DFT results

When bis(cyclopentadienyl)ruthenium adsorbed on a full inhibitor layer of trimethoxy(propyl)silane (bound by Si(nPr)(OMe)3 → SiC6H15O3* + ½ H2; 1.9 per nm²), less one molecule per cell, on clean Ru(0001) (1.57 nm² supercell) is calculated with rev-vdW-DF2//r²SCAN+rVV10 (remark: not checked against measurements; it binds more strongly between the inhibitors), the adsorption energy for molecular (undissociated) adsorption, negative if favorable is -0.90 eV.
When bis(ethylbenzene)molybdenum adsorbed on a full inhibitor layer of ethanol (bound by EtOH + OH* → C2H5O* + H2O; 5.4 per nm²) on a-Al$_{2}$O$_{3}$ with a surface OH coverage of 7.2 per nm² (1.11 nm² supercell) is calculated with r²SCAN+rVV10 (remark: not checked against measurements; crowded by its periodic images; one patch of a glass that a learned potential made; the slab has a lower form), the adsorption energy for molecular (undissociated) adsorption, negative if favorable is -0.72 eV.
When tricarbonyl(1,3-cyclohexadiene)ruthenium adsorbed on a full inhibitor layer of butylphosphonic acid (bound by BuPO3H2 + OH* → PC4H10O3* + H2O; 3.4 per nm²) on a-SiO$_{2}$ with a surface OH coverage of 4.1 per nm² (1.45 nm² supercell) is calculated with ωB97M-V//r²SCAN+rVV10 (remark: not checked against measurements; one patch of a glass that a learned potential made; the slab has a lower form), the adsorption energy for molecular (undissociated) adsorption, negative if favorable is -0.83 eV.
We ran r²SCAN+rVV10 on TaCl5 adsorbed on a full inhibitor layer of aniline (bound by aniline → C6H6N* + ½ H2; 2.0 per nm²), less one molecule per cell, on clean W(110) (1.48 nm² supercell) (remark: not checked against measurements) and found that its adsorption energy for molecular (undissociated) adsorption, negative if favorable is -4.91 eV.
When methoxo(methyl)bis(methylcyclopentadienyl)hafnium adsorbed on a full inhibitor layer of butanethiol (bound by BuSH + OH* → C4H9S* + H2O; 3.3 per nm²), less one molecule per cell, on a-HfO$_{2}$ with a surface OH coverage of 6.7 per nm² (1.19 nm² supercell) is calculated with optB88-vdW//r²SCAN+rVV10 (remark: not checked against measurements; one patch of a glass that a learned potential made), the adsorption energy for molecular (undissociated) adsorption, negative if favorable is -1.20 eV.
When bis(ethylcyclopentadienyl)ruthenium adsorbed on OH- and NH-terminated β-Si$_{3}$N$_{4}$(0001) (6.0 OH/nm², 6.0 NH/nm²) (1.50 nm² supercell) is calculated with r²SCAN+rVV10 (remark: not checked against measurements; the slab has a lower form), the adsorption energy for molecular (undissociated) adsorption, negative if favorable is -0.90 eV.
We ran optB88-vdW//r²SCAN+rVV10 on RuO4 adsorbed on a full inhibitor layer of 2,2,6,6-tetramethyl-3,5-heptanedione (enol) (bound by Hthd → C11H19O2* + ½ H2; 1.3 per nm²) on clean Cu(111) (1.48 nm² supercell) (remark: not checked against measurements; the inhibitors move aside, over an unknown barrier) and found that its adsorption energy for molecular (undissociated) adsorption, negative if favorable is -3.22 eV.
When bis(cyclopentadienyl)dihydridomolybdenum adsorbed on a full inhibitor layer of acetic acid (bound by AcOH → C2H3O2* + ½ H2; 5.6 per nm²) on bare TiN(100) surface (1.78 nm² supercell) is calculated with r²SCAN+rVV10 (remark: not checked against measurements), the adsorption energy for molecular (undissociated) adsorption, negative if favorable is -0.55 eV.
When tricarbonyl(trimethylenemethane)ruthenium adsorbed on a full inhibitor layer of pyridine (bound by pyridine + H* → C5H6N*; 1.4 per nm²) on a-TiO$_{2}$ with a surface OH coverage of 4.1 per nm² (1.46 nm² supercell) is calculated with r²SCAN+rVV10 (remark: not checked against measurements; one patch of a glass that a learned potential made; the reference layer relaxed to a lower form), the adsorption energy for molecular (undissociated) adsorption, negative if favorable is -0.75 eV.
We ran rev-vdW-DF2//r²SCAN+rVV10 on MoO2Cl2 adsorbed on a full inhibitor layer of ethanol (bound by EtOH → C2H5O* + ½ H2; 5.9 per nm²), less one molecule per cell, on clean Mo(110) (1.54 nm² supercell) (remark: not checked against measurements; the reference layer relaxed to a lower form) and found that its adsorption energy for molecular (undissociated) adsorption, negative if favorable is -3.81 eV.
We ran rev-vdW-DF2//r²SCAN+rVV10 on tricarbonyl(trimethylenemethane)ruthenium adsorbed on a full inhibitor layer of aniline (bound by aniline + OH* → C6H6N* + H2O; 3.9 per nm²) on amorphous Ta2O5 with 4.7 OH per nm² (1.27 nm² cell) (remark: not checked against measurements; one patch of a glass that a learned potential made; the slab has a lower form) and found that its adsorption energy for molecular (undissociated) adsorption, negative if favorable is -0.46 eV.
When tricarbonyl(trimethylenemethane)ruthenium adsorbed on a full inhibitor layer of (dimethylamino)trimethylsilane (bound by SiMe3(NMe2) + H* → SiC3H9* + C2H7N; 3.4 per nm²) on amorphous InGaZnO4 with 6.9 OH per nm² (1.16 nm² cell) is calculated with rev-vdW-DF2//r²SCAN+rVV10 (remark: not checked against measurements; one patch of a glass that a learned potential made; the slab has a lower form), the adsorption energy for molecular (undissociated) adsorption, negative if favorable is -0.37 eV.
We ran RPBE//r²SCAN+rVV10 on MoF6 adsorbed on bare TiC(100) surface (1.21 nm² supercell) (remark: not checked against measurements) and found that its adsorption energy for molecular (undissociated) adsorption, negative if favorable is -0.84 eV.
When tetrakis(dimethylamido)hafnium adsorbed on amorphous Si2N2O with 1.7 NH2, 3.4 OH and 3.4 NH per nm² (1.18 nm² cell) is calculated with rev-vdW-DF2//r²SCAN+rVV10 (remark: not checked against measurements; crowded by its periodic images; one patch of a glass that a learned potential made; the adsorbed molecule has a nearly broken bond; the slab has a lower form), the adsorption energy for molecular (undissociated) adsorption, negative if favorable is -1.11 eV.
When H2 adsorbed on Cu2O(100) with 5.6 bridging OH per nm² (a model of copper's native oxide), carrying the product of Ru(tmm)(CO)3 → Ru(tmm)(CO)2* + CO (1.43 nm² supercell) is calculated with optB88-vdW//r²SCAN+rVV10 (remark: not checked against measurements; the precursor's own reaction is doubtful), the adsorption energy for molecular (undissociated) adsorption, negative if favorable is -0.11 eV.
When pyridine adsorbed on amorphous MoO$_{3}$ with 4.1 OH/nm² (model of the native oxide on Mo) (1.46 nm² supercell) is calculated with rev-vdW-DF2//r²SCAN+rVV10 (remark: not checked against measurements; one patch of a glass that a learned potential made), the adsorption energy for molecular (undissociated) adsorption, negative if favorable is -0.87 eV.